{"formula": "trigonal InGaAlAs3", "sg": "P3m1", "case": "-1.5% [0001] uniaxial strain", "xc": "HSE06 hybrid DFT", "calculated E_gap [eV]": 1.1}
{"formula": "NaBaAs", "sg": "F-43m", "xc": "vdW-DF-C09", "calculated E_gap [eV]": 1.0}
{"formula": "tetragonal Ti4RhAu3", "sg": "I4/mmm", "xc": "PBEsol+DMFT", "calculated E_gap [eV]": 0.0}
{"formula": "hexagonal Ti2TaAlC2", "sg": "P6_3mc", "xc": "HSE06 hybrid DFT", "calculated E_gap [eV]": 0.0}